{"compound": "OH-terminated amorphous SiO₂ (4.1 OH nm⁻²)", "system": "reaction O-[C3H9Si]* + CoCp(CO)2 → O-Co(CO)2* + [C3H9Si]C5H5 (CoCp(CO)2 = dicarbonyl(cyclopentadienyl)cobalt) at a full inhibitor layer of (dimethylamino)trimethylsilane (bound by SiMe3(NMe2) + H* → SiC3H9* + C2H7N; 2.8 per nm²), less one molecule per cell,, 1.45 nm² surface unit cell", "method": "ωB97M-V//r²SCAN+rVV10", "remark": "not checked against measurements; from a constrained structure, not a true saddle; one patch of a glass that a learned potential made; the slab has a lower form", "TS energy relative to separated reactants [eV]": 3.50, "activation barrier from the adsorbed state [eV]": 4.19}
{"compound": "bare W(110)", "system": "reaction [Cl]* + Hf(NMe2)4 → NMe2* + [Cl]Hf(NMe2)3 (Hf(NMe2)4 = tetrakis(dimethylamido)hafnium) at a full inhibitor layer of dichlorodimethylsilane (bound by SiMe2Cl2 → SiC2H6* + 2 Cl*; 2.0 per nm²), 1.48 nm² cell", "method": "optB88-vdW//r²SCAN+rVV10", "remark": "not checked against measurements; from a constrained structure, not a true saddle", "TS energy relative to separated reactants [eV]": -0.02, "activation barrier from the adsorbed state [eV]": 0.90}
{"compound": "pristine (100) surface of TiN", "system": "reaction [C2H5S]* + Ru(EtCp)2 → EtCp* + [C2H5S]Ru(EtCp) (Ru(EtCp)2 = bis(ethylcyclopentadienyl)ruthenium) at a full inhibitor layer of diethyl disulfide (bound by Et2S2 → 2 C2H5S*; 2.8 per nm²), 1.78 nm² surface unit cell", "method": "optB88-vdW//r²SCAN+rVV10", "remark": "not checked against measurements; from a constrained structure, not a true saddle", "TS energy relative to separated reactants [eV]": 4.45}
{"compound": "bare Ru(0001) slab", "system": "reaction HfCp2Me2 → C12H15Hf* + H* (by C-H scission; HfCp2Me2 = bis(cyclopentadienyl)dimethylhafnium) at a full inhibitor layer of aniline (bound by aniline → C6H6N* + ½ H2; 1.9 per nm²), less one molecule per cell,, 1.57 nm² surface unit cell", "method": "rev-vdW-DF2//r²SCAN+rVV10", "remark": "not checked against measurements", "TS energy relative to separated reactants [eV]": -0.69, "activation barrier from the adsorbed state [eV]": 0.63, "transition-state energy difference between the inhibited and uninhibited surfaces (inhibited − uninhibited, each at its best site) [eV]": 0.34, "energy change of reaction from isolated reactants to adsorbed products [eV]": -1.66}
{"compound": "bare Cu(111) slab", "system": "reaction CoCp(CO)2 → Co(C5H5)(CO)* + CO* (CoCp(CO)2 = dicarbonyl(cyclopentadienyl)cobalt) at a full inhibitor layer of butanethiol (bound by BuSH → C4H9S* + ½ H2; 6.1 per nm²), 1.48 nm² surface unit cell", "method": "r²SCAN+rVV10", "remark": "not checked against measurements; the inhibitors move aside, over an unknown barrier; the top may be a constrained point on the way into the layer", "TS energy relative to separated reactants [eV]": 4.92, "transition-state energy difference between the inhibited and uninhibited surfaces (inhibited − uninhibited, each at its best site) [eV]": 5.99}
{"compound": "bare a-HfO₂", "system": "reaction [C6H5N]H* + Ru(EtCp)2 → [C6H5N]Ru(EtCp)* + EtCpH (Ru(EtCp)2 = bis(ethylcyclopentadienyl)ruthenium) at a full inhibitor layer of aniline (bound by aniline → C6H6N* + H*; 1.7 per nm²), 1.19 nm² surface unit cell", "method": "rev-vdW-DF2//r²SCAN+rVV10", "remark": "not checked against measurements; one patch of a glass that a learned potential made", "TS energy relative to separated reactants [eV]": 2.44, "energy change of reaction from isolated reactants to adsorbed products [eV]": 1.53, "E(separated products) − E(separated reactants) [eV]": 2.05}